DFT results

When Ru on Al's site in wurtzite AlN (P63mc) (charge -2, spin 3/2, about C3v symmetry, nucleus: Ru with 4 N at 2.16 to 2.21 Å, part of the defect and with the most spin) is calculated with r²SCAN on HSE06 geometries (remark: transition-metal guests' couplings missed their lab check; the orbital term is left out, and may be large), the ¹⁰¹Ru isotropic hyperfine constant is 64.8 MHz and the ¹⁰¹Ru uniaxial hyperfine parameter (A∥ − A_iso)/2 is -2.42 MHz.
We ran DD-PBE0 on HSE06 geometries on ruthenium on the tin site in rutile tin dioxide (P42/mnm) (charge 0, spin 1, about D2h symmetry, nucleus: Ru with 6 O at 1.98 to 2.01 Å, part of the defect and with the most spin) (remark: transition-metal guests' couplings missed their lab check; the orbital term is left out, and may be large) and found that its ¹⁰¹Ru isotropic hyperfine constant is 82.3 MHz and its ¹⁰¹Ru uniaxial hyperfine parameter (A∥ − A_iso)/2 is -19.2 MHz.